Simulation summary

1. hexagonal lanthanum oxide, Hf–Al complex (Hf_La–Al_La), net charge +1, C1 with pseudo-Cs symmetry: RPBE at r²SCAN's lattice mean separation of the defect's aluminum atom from 4 neighbouring oxygen atoms 1.817 Å